Computed values

At the r2SCAN level, Pb6Cd2SeTe7 [#6] shows a length of lattice vector a of 11.04 Å, a b lattice parameter of 4.506 Å and a c of 11.06 Å. According to HSE06, RbAg3Te2 [#164] has a length of lattice vector a of 6.101 Å and a c of 7.151 Å.